At the r²SCAN+rVV10 level, GeSb4Te4 (space group P-3m1) shows an electric field gradient V$_{zz}$ at Ge of 0.68 ×10²¹ V/m², a Ge-site field-gradient asymmetry parameter of 0.00, an absolute value of the nuclear quadrupole coupling constant of germanium of 3.21 MHz and a highest nuclear quadrupole resonance frequency of germanium of 0.535 MHz.
At the r²SCAN+rVV10 level, Rb$_{2}$KSbBr$_{6}$ (space group P2$_{1}$/c) shows an electric field gradient V$_{zz}$ at Rb of -1.81 ×10²¹ V/m², a Rb-site field-gradient asymmetry parameter of 0.50, an absolute value of the nuclear quadrupole coupling constant of rubidium of 5.83 MHz, a highest nuclear quadrupole resonance frequency of rubidium of 3.03 MHz, an electric field gradient V$_{zz}$ at K of 0.60 ×10²¹ V/m² and a K-site field-gradient asymmetry parameter of 0.25.
According to r²SCAN, MgRu$_{5}$Si$_{4}$ (space group P4/mmm) has an electric field gradient V$_{zz}$ at Mg of 0.70 ×10²¹ V/m², a Mg-site field-gradient asymmetry parameter of 0.00, an absolute value of the nuclear quadrupole coupling constant of magnesium of 3.38 MHz and a highest nuclear quadrupole resonance frequency of magnesium of 1.01 MHz.
According to r²SCAN+rVV10, SrAg2SnSe4 (space group I222) has an electric field gradient V$_{zz}$ at Sn of 1.14 ×10²¹ V/m², a Sn-site field-gradient asymmetry parameter of 0.70, an electric field gradient V$_{zz}$ at Se of 26.0 ×10²¹ V/m² and a Se-site field-gradient asymmetry parameter of 0.65.